PBEsol predicts that a 2D sheet of ordered W0.5Mo0.5Se2 (biaxial in-plane strain ε = -1.2%) has a mean distance to the nearest neighbour of 2.511 Å, a height between the outermost atoms of 3.368 Å, a shortest distance from Mo to its first shell of neighbours of 2.510 Å and a longest distance from Mo to its first shell of neighbours of 2.513 Å.

PBEsol gives CoIrNi in P3m1 (shear strain of +4.5% between the [0001] and [11-20] directions) (remark: doubtful) a mean distance to the nearest neighbour of 2.430 Å, a shortest distance from Ni to its first shell of neighbours of 2.383 Å and a longest distance from Ni to its first shell of neighbours of 2.641 Å.

PBE+D3(BJ) predicts that V2Se3Te in P3m1 (on the lattice of Ta2Se3Te) has a mean distance to the nearest neighbour of 2.546 Å and a mean distance from the V site to its 6 nearest neighbours of 2.565 Å.

PBE+D3(BJ) predicts that NbZrHfSe6 in P3m1 (with the lattice vectors of HfZrNbS6) has a mean distance to the nearest neighbour of 2.612 Å and a mean distance from the Se site to its 3 nearest neighbours of 2.612 Å.